Crystal, System, Method, Remark, "Mean electron affinity χ of the two faces, referenced to the bulk conduction band minimum [eV]"
vacuum-separated Hf0.5Zr0.5O2 (010) slab containing 6 cation planes and constructed from the non-centrosymmetric orthorhombic structure (space group Pca2_1), "polar axis [001], Hf planes alternating with Zr planes, O → 2 F substitution at a coverage of 2 per 27 Å² on each surface", r2SCAN+rVV10, not checked against measurements; it may have no barrier to the lower form; only metastable; the k-mesh can miss a band edge, 3.19
unsupported 10-cation-layer HfO2 (100) slab cleaved from the tetragonal P42/nmc phase, "indexed with a = 3.6 Å, b = 3.6 Å, c = 5.2 Å, no adsorbates", one-shot HSE06 on r2SCAN+rVV10 orbitals and geometries, not checked against measurements; it may have no barrier to the lower form; only metastable; the k-mesh can miss a band edge, 1.56
vacuum-separated ZrO2 (010) slab containing 6 cation planes and constructed from the non-centrosymmetric orthorhombic structure (space group Pca2_1), "polar axis along c, 1 O per surface replaced by 2 Cl each, per 27 Å² cell", HSE06 on r2SCAN+rVV10 geometries, not checked against measurements; the k-mesh can miss a band edge, 4.18